formula & space group & system & method & remark & ω_max(Γ) [cm⁻¹] \\
\hline
hexagonal Mo1 Se4 Ta1 & No. 187 & with the lattice vectors of MoVSe₄ & rVV10 & without LO-TO splitting & 325 \\
orthorhombic Al1 As3 Ga2 In1 Sb1 & No. 38 & (001)-plane biaxial strain: +4.5%, cell clamped out of plane & PET-MAD-S 1.6 (machine-learned potential) & without LO-TO splitting & 289 \\
orthorhombic Li1 P3 Si2 & No. 44 & applied [001]–[100] shear of +2.25% & HSE06 & without LO-TO splitting & 536 \\
Ca2Zn2SiGe & P-6m2 & - & r2SCAN & without LO-TO splitting & 316 \\